Simulation summary

r2SCAN predicts that B6 Cr1 Mn2 (Immm) has an imaginary part of the interband dielectric function at 3 eV of 19 and an imaginary part of the interband dielectric function at 5 eV of 15.